MoPd4 (I4/m), +2% biaxial strain in the (001) plane; vdW-DF3-opt2; mean density of states in a window of roughly ±0.2 eV centred on EF 0.818 states/eV per atom
SnHg2S2Te (I4/mmm, tetragonal); HSE06; mean density of states in a window of roughly ±0.2 eV centred on EF 0.183 states/eV per atom
Al4Cu2Rh (Cmmm, orthorhombic), (001) biaxial strain, ε = +2%; LAK; mean density of states in a window of roughly ±0.2 eV centred on EF 0.228 states/eV per atom
Co2Fe2Mn3 (R3m, rhombohedral); PBEsol; mean density of states in a window of roughly ±0.2 eV centred on EF 1.498 states/eV per atom
Fe6CdSi (R-3m), spins ferromagnetic; LAK; mean density of states in a window of roughly ±0.2 eV centred on EF 0.622 states/eV per atom; spin polarisation in the vicinity of the Fermi level -49.15 %; largest single-site spin moment (m_max) 2.681 Bohr magnetons
FeRhPdMn (I-4m2), at 3 GPa; PBEsol; mean density of states in a window of roughly ±0.2 eV centred on EF 0.758 states/eV per atom; ⟨vF⟩ 3.054 10⁵ m/s; spin polarisation in the vicinity of the Fermi level 36.64 %; largest single-site spin moment (m_max) 3.237 Bohr magnetons
GeBi2Se2Te2 (R-3m, rhombohedral); PBEsol; mean density of states in a window of roughly ±0.2 eV centred on EF 0.413 states/eV per atom
V2MoTe6 (C2/m), +1.5% uniaxial strain along [100]; HSE06+D3(BJ); mean density of states in a window of roughly ±0.2 eV centred on EF 0.232 states/eV per atom
Pb2InPd2RuMg3 (Amm2, orthorhombic), constrained to the Mg3RuPd2InGe2 lattice; PBEsol (remark: doubtful); mean density of states in a window of roughly ±0.2 eV centred on EF 0.382 states/eV per atom
Au4Sc3 (I4/mmm, tetragonal); r²SCAN; mean density of states in a window of roughly ±0.2 eV centred on EF 0.787 states/eV per atom; GH 42.36 GPa; VRH Young's modulus 112.1 GPa; c11 142.0 GPa; c12 97.22 GPa; c13 76.64 GPa
CsCl-type LaMg; TPSS; mean density of states in a window of roughly ±0.2 eV centred on EF 0.999 states/eV per atom; ⟨vF⟩ 3.621 10⁵ m/s
MoTaSnS6 (P3m1, trigonal), at a pressure of 1.5 GPa; M06-SX; mean density of states in a window of roughly ±0.2 eV centred on EF 0.177 states/eV per atom
Mo2Se (P-3m1, trigonal); OFR2; mean density of states in a window of roughly ±0.2 eV centred on EF 0.824 states/eV per atom
InPd6Y2 (P-3m1, trigonal); r²SCAN (remark: doubtful); mean density of states in a window of roughly ±0.2 eV centred on EF 0.372 states/eV per atom
SrRh4P3 (P4/mmm); SCAN; mean density of states in a window of roughly ±0.2 eV centred on EF 0.320 states/eV per atom
Co2Ag2Ir3 (Cm), -1.6% biaxial strain in the (001) plane; PBEsol; mean density of states in a window of roughly ±0.2 eV centred on EF 1.129 states/eV per atom; spin polarisation in the vicinity of the Fermi level -11.35 %; largest single-site spin moment (m_max) 1.643 Bohr magnetons; strain energy 6.520 meV/atom; direction-averaged in-plane stress σip (positive for tension) -4.909 GPa
AlVCo (I4mm, tetragonal); r²SCAN; mean density of states in a window of roughly ±0.2 eV centred on EF 0.923 states/eV per atom; ⟨vF⟩ 2.117 10⁵ m/s
B2 ZnNi; r²SCAN; mean density of states in a window of roughly ±0.2 eV centred on EF 0.571 states/eV per atom; ⟨vF⟩ 4.737 10⁵ m/s
BaSrGe4 (P2/m), on the lattice of BaSrSi4; r²SCAN; mean density of states in a window of roughly ±0.2 eV centred on EF 0.085 states/eV per atom
MgTiAg4 (Cmmm); r²SCAN+SOC; mean density of states in a window of roughly ±0.2 eV centred on EF 0.440 states/eV per atom
CoOsBa2O6 (Fm-3m, cubic); TM (remark: not the ground state); mean density of states in a window of roughly ±0.2 eV centred on EF 0.891 states/eV per atom; spin polarisation in the vicinity of the Fermi level 17.60 %; largest single-site spin moment (m_max) 2.616 Bohr magnetons
Ti4Fe5Ga (P4/mmm); HSE06; mean density of states in a window of roughly ±0.2 eV centred on EF 0.168 states/eV per atom
L12 titanium trialuminide, (001) biaxial strain, ε = +0.75%; LDA; mean density of states in a window of roughly ±0.2 eV centred on EF 0.602 states/eV per atom; ⟨vF⟩ 5.138 10⁵ m/s
CuPt3Ge6 (R-3m, rhombohedral), ε = +3% along [0001], all other strain components zero; r²SCAN; mean density of states in a window of roughly ±0.2 eV centred on EF 0.334 states/eV per atom; strain energy 9.968 meV/atom; tension-positive uniaxial stress 6.014 GPa